{"compound": "(2×1) Si(001) with H termination everywhere else", "system": "band of the C-C stretch of CH bonded to C and Si (one mode per cell) at the reacting site after the step C2H2(g) → C2H2* (at the two atoms of one dimer (bare Si and bare Si)), 2.4 nm² cell", "method": "r2SCAN+rVV10", "remark": "the product may have lower forms", "bond length averaged over the stretching bonds [angstrom]": 1.353, "Cartesian harmonic force constant k coupling the two atoms along their bond [eV/Å²]": 45.5}